Computed values

At the r2SCAN+rVV10 level, a surface Ru atom (bonded to 9 Ru, and to Al of the adsorbate; level with the adsorbate-free surface's top heavy atom; one of 2 alike) beside reacted AlHMe2 (split into CH4Al (on Ru) and CH3 (on Ru)) on bare Ru(0001) surface (coverage 0.99 per nm²) (remark: other products may be lower) shows a shortest Ru–Ru bond length of 2.58 angstrom, a Ru-Ru bond length (max) of 2.81 angstrom and a substrate–adsorbate bond distance d(Ru–Al) of 2.58 angstrom.